At the r2SCAN+rVV10 level, InGaTeO6 (P321, no. 150) shows a crystal density of 6.72 g/cm³, an E_compound − E_competing phases of 71 meV/atom and a cohesion energy of 4.44 eV atom⁻¹.
According to r2SCAN+rVV10, Sc6CuSn2 (P-62m) has a crystal density of 4.75 g/cm³, an E_compound − E_competing phases of 28 meV/atom, a cohesion energy of 4.54 eV atom⁻¹ and a DOS at EF of 0.63 per eV per atom.
According to r²SCAN, Ti4Ta9V5Ge6C12 (P3m1, no. 156) has a crystal density of 9.94 g/cm³, an E_compound − E_competing phases of 15 meV/atom, a cohesion energy of 7.02 eV atom⁻¹ and a DOS at EF of 0.37 per eV per atom.
According to r²SCAN, YGa2 (P42/mmc) has a crystal density of 6.06 g/cm³, an E_compound − E_competing phases of 7 meV/atom, a cohesion energy of 4.03 eV atom⁻¹ and a DOS at EF of 0.44 per eV per atom.